Q: What does r2SCAN give for Y3RhPtIn3Ge in P-6?
A: The CIELAB lightness L* is 76, the color coordinate a* is 1, the colour coordinate b* is 2 and the chroma C* is 3.

Q: What does r2SCAN give for orthorhombic Ca₃Hg in Pnma, orthorhombic?
A: The shear modulus G is 10.9 GPa, the Young's modulus is 28.5 GPa, the Poisson's coefficient ν is 0.31, the density is 3.79 g/cm³, the K is 24.2 GPa and the Ranganathan–Ostoja-Starzewski anisotropy index is 1.5.

Task: estimate the r2SCAN+U+rVV10 result for monoclinic InCrI₆ in C2, monoclinic.
Answer: electron effective mass along a direction 11° from the reciprocal axis c* 3.7 m₀, electron effective mass along [010] 4.3 m₀ and effective mass of electrons at an angle of 11° to the crystallographic a axis 22 m₀

Task: estimate the r2SCAN+rVV10 shifted to the HSE06 gap result for monoclinic C₅H₄AgF₃N₂O₃S in C2/c, monoclinic.
Answer: direct optical absorption onset E_onset at 1 μm⁻¹ 3.19 eV, computed offset of the absorption onset above the band gap 0.09 eV, direct optical absorption onset E_onset at 10 μm⁻¹ 5.09 eV, α_dir(589 nm) 0.00 per μm and η_max of an ideal 0.5 μm thick solar cell (direct transitions only) 1.5 %

Task: estimate the r2SCAN result for La4Mg3Pd in P4/mmm.
Answer: mean atomic volume 29.6 Å³/atom

Q: What does r2SCAN give for Co4Ni2Rh3 in C2/m?
A: The plasma frequency ωp is 4.98 eV, the root-mean-square Fermi velocity is 3.46 ×10⁵ m/s, the λ × ρ0 is 8.58 ×10⁻¹⁶ Ω m², the smallest intraband plasma frequency is 4.59 eV, the ωp,max is 5.18 eV and the ρ0λ along the best axis is 7.40 ×10⁻¹⁶ Ω m².

Task: estimate the r2SCAN+rVV10 result for monoclinic La₄BiSbAs₂ in P2/m, monoclinic.
Answer: nearest-neighbour La–As distance 3.11 angstrom, nearest-neighbour La–Sb distance 3.25 angstrom and nearest-neighbour La–Bi distance 3.27 angstrom

Q: What does r2SCAN give for hexagonal Mg₃Pd in P6₃cm, hexagonal?
A: The C11 is 97.5 GPa, the C12 is 47.3 GPa, the C13 is 47.3 GPa, the C33 is 94.1 GPa and the C44 is 15.9 GPa.

Q: What does r2SCAN give for orthorhombic HfZr₂Ir₂In₃ in Amm2, orthorhombic?
A: The product of resistivity and electron mean free path along the least favourable axis is 52.8 ×10⁻¹⁶ Ω m².

Q: What does r2SCAN+rVV10 give for NaLiY2Cl8 in Cmmm?
A: The average electron effective mass is 1.50 m₀.

Task: estimate the r2SCAN+U result for monoclinic strontium manganite in C2/m, monoclinic.
Answer: occupation n_3d per Mn atom 4.8, Mn 3d-band center vs. VBM (occupied states) -3.51 eV, occupation n_2p per O atom 5.0 and O 2p-band center vs. VBM (occupied states) -2.14 eV

Q: What does r2SCAN+rVV10 give for orthorhombic CdZnMnTe₃ in Imm2, orthorhombic?
A: The hole effective mass along the b axis is 0.74 m₀, the hole eff. mass (c direction) is 0.88 m₀ and the a-axis hole mass mh,a is 1.1 m₀.

Q: What does r2SCAN give for cubic La₁₂Co₆Sn in Im3̄, cubic?
A: The density is 6.70 g/cm³.

Task: estimate the r2SCAN result for CaYPt4In2 in P-6m2.
Answer: plasma frequency ωp 4.68 eV, root-mean-square Fermi velocity 6.89 ×10⁵ m/s, λ × ρ0 16.2 ×10⁻¹⁶ Ω m², smallest intraband plasma frequency 3.98 eV, ωp,max 4.99 eV and ρ0λ along the best axis 14.7 ×10⁻¹⁶ Ω m²

Q: What does r2SCAN+rVV10 give for monoclinic Rb₆AlP₃ in P2₁/m, monoclinic?
A: The nearest-neighbour Al–P distance is 2.32 angstrom, the closest Rb–Rb contact distance is 3.33 angstrom and the nearest-neighbour Rb–P distance is 3.39 angstrom.

Task: estimate the r2SCAN result for orthorhombic YPd₄P₂ in Cmmm, orthorhombic.
Answer: computed band gap Eg 0.00 eV

Q: What does r2SCAN give for cubic Zr₄Fe₇Ge₆ in Im3̄m, cubic?
A: The ΔEf is -0.39 eV per atom.

Q: What does r2SCAN give for monoclinic SrRhGa₁₁ in C2/m, monoclinic?
A: The ε2^inter(0.5 eV) is 136, the ε2^inter(0.75 eV) is 100, the ε2^inter(1 eV) is 70, the ε2^inter(1.25 eV) is 58, the ε2^inter(1.5 eV) is 46 and the ε2^inter(2 eV) is 30.

Task: estimate the r2SCAN result for tetragonal La₂Pt₄P₃ in I4̄m2, tetragonal.
Answer: CIELAB lightness L* 70, color coordinate a* 4, colour coordinate b* -4 and chroma C* 5

Q: What does r2SCAN give for hexagonal Zr₃Ni₂AuAl₃ in P6̄2m, hexagonal?
A: The CIELAB lightness L* is 80, the color coordinate a* is -3, the colour coordinate b* is 2 and the chroma C* is 3.

Task: estimate the r2SCAN result for orthorhombic Ni₃Pt in Pmm2, orthorhombic.
Answer: mean Ni Bader volume 10.6 Å^3 and mean Pt Bader volume 16.2 Å^3

Task: estimate the r2SCAN result for orthorhombic Sr₄Ag₃Ga in Pmm2, orthorhombic.
Answer: PDOS(EF) of strontium 4d orbitals per eV per atom of Sr 0.67, PDOS(EF) of silver 4d orbitals per eV per atom of Ag 0.032, PDOS(EF) of gallium 4s orbitals per eV per atom of Ga 0.024 and PDOS(EF) of gallium 4p orbitals per eV per atom of Ga 1.12

Task: estimate the r2SCAN result for tetragonal Sc₂FeAu in P4/mmm, tetragonal.
Answer: 450 nm reflectance 41 %, 550 nm reflectance 46 %, 633 nm reflectance 51 % and 650 nm reflectance 51 %

Q: What does r2SCAN+rVV10 give for monoclinic Ba₃AuN in P2₁/m, monoclinic?
A: The plasma frequency ωp is 1.47 eV, the root-mean-square Fermi velocity is 2.54 ×10⁵ m/s, the λ × ρ0 is 62.0 ×10⁻¹⁶ Ω m², the smallest intraband plasma frequency is 1.11 eV, the ωp,max is 1.73 eV and the ρ0λ along the best axis is 46.9 ×10⁻¹⁶ Ω m².

Q: What does r2SCAN give for orthorhombic Zn₅Ga₂Al₁₂ in Immm, orthorhombic?
A: The product of resistivity and electron mean free path along the least favourable axis is 8.51 ×10⁻¹⁶ Ω m².

Task: estimate the r2SCAN+rVV10 result for KLi3Th2Se6 in C2/m.
Answer: ΔEf -1.68 eV per atom

Q: What does r2SCAN give for orthorhombic SrAgIn in Pnma, orthorhombic?
A: The ratio of absorption cross-section to particle volume for a small sphere suspended in water at wavelengths of 400 to 700 nm is 20 μm²/μm³ and the ratio of absorption cross-section to particle volume for a small sphere suspended in water at wavelengths of 700 to 1350 nm is 5.0 μm²/μm³.

Q: What does r2SCAN+rVV10 give for C24H18N6O2 in P-1?
A: The hole effective mass at 21° from [11̄0] is 1.9 m₀, the hole effective mass at 29° from [111] is 5.1 m₀ and the hole effective mass at 8° from [111̄] is 11 m₀.

Task: estimate the HSE06 result for orthorhombic RhPTe in Pca2₁, orthorhombic.
Answer: computed band gap Eg 1.07 eV

Task: estimate the r2SCAN+rVV10 result for orthorhombic RbLiPaS₃ in Cmcm, orthorhombic.
Answer: Vzz at the Rb nucleus 2.02 ×10²¹ V/m², ηQ(Rb) 0.08, modulus of the rubidium nuclear quadrupole coupling e²Qq/h 6.53 MHz, maximum rubidium nuclear quadrupole resonance (NQR) frequency 3.27 MHz, Vzz at the Li nucleus -0.053 ×10²¹ V/m² and ηQ(Li) 0.94

Q: What does r2SCAN give for hexagonal NbWIr₆ in P6̄m2, hexagonal?
A: The ratio of absorption cross-section to particle volume for a small sphere suspended in water at wavelengths of 400 to 700 nm is 5.9 μm²/μm³ and the ratio of absorption cross-section to particle volume for a small sphere suspended in water at wavelengths of 700 to 1350 nm is 3.3 μm²/μm³.

Task: estimate the r2SCAN+U result for monoclinic AgZnNi₂F₈ in C2/m, monoclinic.
Answer: electron density-of-states effective mass 4.8 m₀, conduction-band effective DOS at 300 K 2.6e+20 per cm³, energy separation to the next conduction band of the same spin 3.50 eV, mh 15 m₀, hole DOS effective mass 15 m₀ and 300 K effective density of valence-band states NV 1.5e+21 per cm³